compound & symmetry & system & theory & result \\
\hline
alpha-trizinc diphosphate & C2/c, No. 15 & Ag interstitial & DFT-r2SCAN & binding energy E$_b$ of one inserted Ag atom -2.36 eV; excess volume of the cell with one added Ag atom over the pristine cell 26.1 Å^3; difference in total cell magnetic moment (with minus without one interstitial Ag atom) 0.99 μB \\
beta-InGaO$_3$ & - & - & r²SCAN+rVV10 & density 6.32 g cm⁻³; E$_{hull}$ (compound itself excluded from the hull) 10 meV atom⁻¹; cohesion energy 4.87 eV per atom \\
BaMg2V2O8 & I41/acd & - & r²SCAN+U & enthalpy of formation -2.90 eV per atom \\
Fe5Be & Cmmm & (010) surface & DFT-r2SCAN & adsorption energy of intact N$_2$ (r²SCAN) -0.98 eV \\
Sc3MnC3 & Cmcm & - & DFT-r2SCAN & maximum local magnetic moment 1.10 μB; magnetic polarization J 0.00 T; modulus of the electron spin polarization P(E$_F$) 0.00 %; energy gain of the FM state over the most stable alternative spin configuration -42 meV per magnetic atom \\
Ba$_2$Al$_7$Si & P4mm, No. 99 & - & DFT-r2SCAN & rms electron velocity at the Fermi level 7.18 10⁵ m/s; unscreened plasma frequency along a 4.56 eV; plasma frequency along the b axis 4.56 eV; plasma frequency along the c axis 1.66 eV \\
zincblende aluminum monophosphide (110) surface & - & - & the study of adsorption in HSE06 (starting from r²SCAN's structures) & HSE06 adsorption energy of O 0.41 eV; HSE06 adsorption energy of S -0.03 eV; ΔΔE_ads(O − S) from HSE06 hybrid DFT 0.44 eV \\
NaTl-type LiIn & - & - & DFT-r2SCAN & total magnetic moment per atom 0.00 μB/atom \\